DFT results

SrNiZn in Pnma by r²SCAN -> energy of formation -0.1 eV per atom
MgCdTe2 in P-4m2 by r²SCAN -> energy of formation -0.8 eV per atom
Sb$_{8}$S$_{3}$ in R-3m by r2SCAN+rVV10 -> energy of formation -0.1 eV per atom
Sr$_{5}$CaNb$_{36}$O$_{96}$ in C2 by r²SCAN -> energy of formation -3.0 eV per atom
Sn15SiH64 in P1 by rev-vdW-DF2 -> energy of formation 0.2 eV per atom
La$_{2}$Mn$_{6}$Rh$_{7}$TiO$_{24}$ in P1 by HSE06 -> energy of formation -1.8 eV per atom
La$_{7}$Ti$_{8}$RuSb$_{8}$O$_{48}$ in P312 by r2SCANh -> energy of formation -2.7 eV per atom
Fe4Ni3 in P-1 by r2SCAN+rVV10 -> energy of formation -0.1 eV per atom
InGeS$_{3}$ in P-31m by r²SCAN -> energy of formation -0.6 eV per atom
Y$_{2}$C$_{2}$S in C2/c by r²SCAN -> energy of formation -1.2 eV per atom
La2Ag5Al5 in Pmmm by r²SCAN -> energy of formation -0.4 eV per atom
MgMo2O7 in P21/c by SCAN -> energy of formation -2.3 eV per atom
NiAu$_{2}$GeO$_{4}$ in P2/m by r2SCAN+U -> energy of formation -1.1 eV per atom
BaV4O9 in P2/c by r2SCAN+U -> energy of formation -2.7 eV per atom
La4CoSn8 in Pmm2 by r²SCAN -> energy of formation -0.7 eV per atom
LaZn$_{3}$Ge in I4mm by r²SCAN -> energy of formation -0.5 eV per atom
PuNi3-type PrNi$_{3}$ by r²SCAN -> energy of formation -0.2 eV per atom
Bi$_{4}$HfSi$_{5}$O$_{18}$ in Pm by HSE06 -> energy of formation -2.3 eV per atom
BaPbO$_{2}$ in C2/c by r²SCAN -> energy of formation -2.0 eV per atom
CuHf$_{6}$N$_{4}$ in R-3m by r²SCAN -> energy of formation -1.4 eV per atom
Tl$_{2}$SnO$_{3}$ in Pnma by HSE06 -> energy of formation -1.1 eV per atom
SrTe$_{2}$ in I4/mcm by r²SCAN -> energy of formation -1.3 eV per atom
Zr$_{3}$BiN in Pm-3m by r²SCAN -> energy of formation -0.8 eV per atom
Ba$_{5}$Nb$_{2}$O$_{9}$(O$_{2}$) in C2/c by r²SCAN -> energy of formation -3.0 eV per atom
ScZr2In in I4/mmm by r2SCAN+rVV10 -> energy of formation -0.3 eV per atom
AgCu2SbS4 in I-42m by HSE06 -> energy of formation -0.3 eV per atom
RhNb$_{8}$Mo$_{3}$O$_{32}$ in P1 by r²SCAN -> energy of formation -2.4 eV per atom
half-Heusler NiZnSb by PBEsol -> energy of formation -0.2 eV per atom
CuGeAsSe in Pca2$_{1}$ by r2SCAN+rVV10 -> energy of formation -0.2 eV per atom
mercury(I) perrhenate in P2$_{1}$/c by r2SCAN+rVV10 -> energy of formation -1.4 eV per atom
Mg$_{2}$WMoO$_{6}$ in P1 by r2SCAN+U -> energy of formation -2.4 eV per atom
MgBeSn$_{2}$As$_{4}$ in I-4 by r²SCAN -> energy of formation -0.3 eV per atom